Tris(acetylacetonato)iridium adsorbed on a full inhibitor layer of (dimethylamino)trimethylsilane (bound by SiMe3(NMe2) + H* → SiC3H9* + C2H7N; 2.8 per nm²) on a-SiO2 (4.1 OH/nm²) (1.45 nm² supercell) was studied in rev-vdW-DF2//r²SCAN+rVV10 (remark: not checked against measurements; crowded by its periodic images; one patch of a glass that a learned potential made; the slab has a lower form), where its molecular adsorption energy (negative if bound) equals -0.79 eV.

wurtzite Al0.67Sc0.33N with Ga on 8.33% of the cation sites (stress-free, one quasi-random Al28Sc16Ga4N48 cell, lowest unconstrained path found for polarization reversal in 48 formula units) was studied in r²SCAN+rVV10 (remark: not checked against measurements), where its switching barrier equals 65.6 meV per formula unit.

Within DFT-PBEsol, diffusion of the Cu vacancy along the coincidence interface of Al-terminated θ-CuAl2(001) with TiN(001) (periodic interface cell with 1:4 surface cells, 0° between the lattices, TiN strain 0.3% × 0.3%) (remark: the same calculation in r2SCAN missed its lab check; an idealized interface) is found to have a segregation energy from the same defect in bulk CuAl2 (negative if bound) of 0.07 eV.

Within PBEsol on rescaled r²SCAN geometries, Cl trapped at a vacancy in Rh (rhodium) in Fm-3m (equilibrium vacancies, 1 bar HCl + 1 bar H2, compound formation excluded) (remark: not checked against measurements) is found to have a log10 of the solubility in Cl atoms per host atom (100 °C) of -54.6, a log10 of the solubility in Cl atoms per host atom (400 °C) of -31.7 and a log10 of the solubility in Cl atoms per host atom (800 °C) of -21.0.

An O atom (bonded to 1 In and 4 Zn; 2.92 Å from the defect) at an O vacancy holding one H (charge +1; as H on metal; the missing O was bonded to 2 In and 2 Zn; nearest metals Zn at 1.8 Å, In at 2.2 Å, In at 2.4 Å, Zn at 2.6 Å and Zn at 3.0 Å) in amorphous In-Zn oxide (In:Zn = 1:3) was studied in DFT-r2SCAN (remark: not checked against measurements; a learned potential made the glass; without the cell's charged background, about 0.2 eV higher per unit of positive charge; with the core hole its sign may differ), where its initial-state O 1s binding-energy shift (relative to its element's mean in the defect-free film) equals 0.02 eV and its initial-state O 1s binding-energy shift (relative to the same atom without the defect) equals -0.07 eV.

Within rev-vdW-DF2, Ru substituting for one Si atom at a depth of 4.1 Å in Si-terminated NbSi2(10-12) is found to have a height of Ru above the clean surface's top atoms of -3.92 Å, a displacement of Ru from the lattice site of 0.22 Å, a distance from Ru to the nearest Si of 2.48 Å, a distance from Ru to the nearest Nb of 2.58 Å, a Bader charge of Ru of -0.73 e and a largest displacement of a host atom of 0.22 Å.

The W-C pair (W on Cu's site and interstitial C) in Cu (copper) in Fm-3m (separated by 4.09 Å, 1 host atom adjacent to both, 6 Cu around C, 108-site supercell) was studied in RPBE on rescaled r²SCAN geometries (remark: not checked against measurements), where its binding energy (positive if they attract) equals 0.048 eV.

Within DFT-PBEsol, the step along [1-10] on the (110) surface of WSi2 (tungsten disilicide) (C11b structure, unreconstructed, one layer high, from the vicinal (2 2 -1) surface with terraces 15.6 Å wide, third lowest-energy edge termination in PBEsol at midway chemical potentials, whose least coordinated atom is W with 5 neighbours, with 1 fewer Si atom per period than the crystal and its terraces would have) (remark: the same calculation in r2SCAN+rVV10 missed its lab check; the unreconstructed terrace may be unstable against steps) is found to have a step formation energy per period (chemical potentials midway between the pure elements' limits) of 1865 meV, a step formation energy per length (chemical potentials midway between the pure elements' limits) of 411.5 meV/Å, a step formation energy per period (W-rich, at pure W's chemical potential) of 1530 meV and a step formation energy per period (Si-rich, at pure Si's chemical potential) of 2200 meV.

the aqueous-phase redox equilibrium [Mn(HO2)2(H2O)4]⁺ + e⁻ ⇌ [Mn(HO2)2(H2O)4]⁰ (ligand, in any protonation state: peroxide) was studied in PBE0-D3(BJ)/SMD//B3LYP-D4 with 12 explicit outer waters (remark: the method's mean absolute error on like measurements is 0.19 V), where its standard reduction potential vs SHE equals 0.44 V.

An O atom (neighbours Ga at 1.89 Å (which has 4 O), Zn at 1.97 Å (4 O), Zn at 2.01 Å (4 O), Zn at 2.04 Å (4 O); 2.21 Å from the defect) at an O vacancy (charge +2; the missing O was bonded to 2 Ga and 1 Zn; nearest metals Ga at 1.7 Å, Zn at 1.9 Å, Ga at 1.9 Å, Zn at 3.3 Å and In at 3.3 Å) in amorphous InGaZnO_x (In/Ga/Zn molar ratio 1/1/2) was studied in LAK ΔSCF on r²SCAN geometries (remark: not checked against measurements; a learned potential made the glass; the structure isn't a minimum in HSE06; includes a lasting rearrangement of the glass; without the cell's charged background, about 0.2 eV higher per unit of positive charge), where its core-level O 1s binding-energy shift (relative to its element's mean in the defect-free film) equals 0.96 eV.

The reaction O-H* + Si2H6 → O-SiH3* + SiH4 on a-Al2O3 (7.2 OH/nm²) (1.11 nm² supercell) was studied in optB88-vdW//r²SCAN+rVV10 (remark: r2SCAN+rVV10 missed its lab check on barriers; includes a surface proton's move; one patch of a glass that a learned potential made; other bonds change too; the slab has a lower form), where its activation barrier (from the adsorbed state) equals 1.05 eV.

The reaction H* + H* → H2(g) (recombinative desorption) at two bonded surface atoms (Ga-H and N-H) on otherwise clean GaN(10-10), with one Al atom in the nearest like top site that isn't bonded to the site (1.32 nm² cell) was studied in r²SCAN+rVV10 (remark: not checked against measurements), where its reaction energy (to the separated products) equals 1.94 eV, its reaction energy (to the adsorbed products, before desorption) equals 1.78 eV and its desorption energy of the gaseous product equals 0.16 eV.

N_O in cubic dysprosium oxide was studied in r²SCAN with HSE06 band edges (remark: such peaks were too low in GaN; this method missed its lab check on levels), where its emission peak if radiative (electron capture at charge 0) equals 2.09 eV.

wurtzite AlN with Zn on 25% of the cation sites and W on 8.33% of the cation sites (stress-free, one quasi-random Al32Zn12W4N48 cell, lowest unconstrained path found for polarization reversal in 48 formula units) was studied in DFT-PBEsol (remark: not checked against measurements), where its switching barrier equals 84.5 meV per formula unit.

Within DFT-PBEsol, HfBe2 in P6/mmm (cell and coordinates from the r²SCAN meta-GGA) (remark: the lattice has imaginary phonons at 295 K in one or more functionals) is found to have a product ρλ of resistivity and mean free path (constant mean free path, along a) of 11.0 ×10⁻¹⁶ Ω m², a product ρλ of resistivity and mean free path (constant mean free path, along c) of 6.93 ×10⁻¹⁶ Ω m² and a product ρλ of resistivity and mean free path (constant mean free path, from the conductivity's mean over directions) of 9.22 ×10⁻¹⁶ Ω m².

Within DFT-PBEsol, randomly placed Si atoms on W sites in W2N (ditungsten nitride) in I4_1/amd (W-site fraction 18%, overall site fraction 12.0/100) (remark: many defects may have changed form on relaxing; not fully relaxed) is found to have a density of states at the Fermi level of 0.41 states/(eV atom).

Within ωB97X-D3(BJ), the product complex for the gas-phase ligand-exchange reaction MoO2F2 + AlCl3 → MoO2ClF + AlCl2F (multiplicity: singlet) is found to have an entropy at 298 K and 1 bar relative to the separated reactants of -166.0 J/(mol K), a O-Al distance (additional bond between the two reactants) of 1.88 Å, a O-Al Mayer bond order (additional bond between the two reactants) of 0.62 and a total Hirshfeld charge on the first reactant's atoms of 0.04 e.

the sublimation 2 VOF3(s) → V2F6O2(g) (layered structure, space group P21/c, 4 formula units per primitive cell) was studied in rev-vdW-DF2 (remark: this method missed its lab check on differences between like compounds; probably too high, as the crystal has no thermal expansion or disorder; the volume may be wrong, to judge by measurements), where its sublimation entropy at 298 K and 1 bar equals 218 J/(mol K).

Within vdW-DF2, aniline adsorbed on clean Co(0001) (molecular adsorption, coverage 1.19 nm⁻²) is found to have a shortest bond from adsorbate N to surface Co of 2.30 Å.

Within DFT-r2SCAN, fcc Ir Σ5 (001) twist grain boundary containing F (Γ = 1/0.74 atoms/nm²) (remark: only its sign was checked against measurements) is found to have a Rice-Wang change in the work of separation per solute atom (negative if embrittling) (solute left where the cleavage finds it) of -2.48 eV and a change in the work of separation per area (solute left where the cleavage finds it) of -0.54 J/m².

Within r²SCAN with semicore states, an O atom (bonded to 2 In and 1 Ga at 1.82 to 2.24 Å) in amorphous InGaZnO4 of low density (5.24 g/cm³) (defect-free, quenched sample 4) (remark: such values missed their lab check; a learned potential made the glass) is found to have a quadrupole coupling C_Q of ¹⁷O of 5.31 MHz.

Within B2GP-PLYP-D3(BJ)//ωB97X-D3(BJ), gaseous SeOF (name: fluorooxoselenium) is found to have an adiabatic electron affinity of 1.74 eV.

Within optB88-vdW//rev-vdW-DF2, the reaction cyclo[CH2CH2CH2CH2CH2]* → cyclo[CH2CH2CH2CH2CH]* + H* on Ru(10-11) (remark: not checked against measurements) is found to have a reaction energy (each species adsorbed separately) of -0.23 eV.

the gas-phase DEA channel B(SiH3)3 + e⁻ → B(SiH3)2 + SiH3⁻ was studied in CCSD(T)//ωB97X-D3(BJ) (remark: not checked against measurements), where its thermochemical threshold energy at 0 K equals 2.09 eV.

Within DFT-HSE06, Au adsorbed on free-standing monolayer 1T-ZrS2 (remark: depends on the cell's size; such values missed their lab check) is found to have a transition level above valence band (0/-1) of 2.11 eV, a transition level below conduction band (0/-1) of -0.05 eV and a transition level relative to the vacuum level (0/-1) of -5.00 eV.

Within ωB97M-V/SMD//B3LYP-D4, peracetic acid oxidation of the Si–H bond of the Si model cluster Si(SiH3)2F–H in aqueous solution (3 additional explicit water molecules, 1 M etchant, stepwise oxidation) (remark: this method missed its lab check) is found to have an electronic energy of the reactant complex relative to the separated reactants of -31.8 kJ/mol, an electronic energy of the first transition state relative to the separated reactants (Si-O forms and 2 H transfers) of -11.5 kJ/mol, an electronic energy of the intermediate relative to the separated reactants (adduct) of -17.7 kJ/mol, an electronic energy of the second transition state relative to the separated reactants (H-O forms, Si-H breaks, O-O breaks and H transfer) of 32.7 kJ/mol and an electronic energy of the product complex relative to the separated reactants of -484.7 kJ/mol.

Within B3LYP-D4/C-PCM, the first transition state in the aqueous cleavage of the Si-Si bond of Si(SiH3)2(OH)-SiH3 (a cluster model of silicon) by water (helped by NH3) (3 further explicit waters, etchant at 1 mol/L, associative path; at this point: Si-O forms and H transfer) is found to have a Si-Si distance (bond to the leaving group) of 2.505 Å, a magnitude of the imaginary frequency of 525 cm-1, a Si-O distance (forming bond) of 1.923 Å and an angle between the forming bond and the bond to the leaving group of 177 degrees.

tetragonal (P42/nmc) HfO2 with Y on 6.25% of the cation sites and compensating vacancies on 1.56% of the O sites (clamped to the polar phase's (001) plane at +2% biaxial strain, in its own lowest orientation, one quasi-random Hf30Y2O63 cell) was studied in DFT-r2SCAN (remark: not checked against measurements; the tetragonal cell is distorted, and is tetragonal only on average), where its calculated band gap (counting any defect levels) equals 4.99 eV.

a free pair of neutral krypton and tantalum atoms (spin treatment: unrestricted, state: lowest found) was studied in scalar-relativistic LDA (remark: unlike r2SCAN's), where its net number of unpaired spins (2.2 Å apart) equals 3 and its net number of unpaired spins (2.4 Å apart) equals 3.

Within HSE06 on r²SCAN+rVV10 geometries, a free-standing (100) film of 6 cation layers cut from antipolar orthorhombic (Pbca) ZrO2 (indexed on a 10.1 × 5.3 × 5.1 Å cell, with 1 HF taken up on each face per 27 Å² cell) (remark: this method missed its lab check; sensitive to the arrangement of H; the k-mesh can miss a band edge) is found to have an ionisation energy (from the bulk band edge, mean of both faces) of 9.14 eV.

Within DFT-r2SCAN, GaAs (space group F-43m) doped with 8.1×10²⁰ cm⁻³ Te occupying 3.7% of the As sublattice (periodically doped with neutral impurities, r2SCAN cell parameters from before doping, excluding SOC) (remark: the same calculation in HSE06 missed its lab check) is found to have a calculated change in the band gap on doping (between the host-like band edges) of 0.034 eV.

an interstitial O atom in a stack of amorphous SiO2 between two W(110) electrodes, with 1.8 excess O atoms per nm² (interface 1, 1.2 Å from the electrode's surface plane, 8.8×10¹³ /cm²) was studied in DFT-r2SCAN (remark: one site in one model), where its number of Bader electrons that the electrode gains from the defect equals -1.08, its length of the O atom's shortest bond, to W equals 1.99 Å and its Bader charge of the O atom equals -1.17 e.